- GaSb-I, ε_[111] = +1.5%, uniaxial: LDA mean atomic volume 27.9 Å³/atom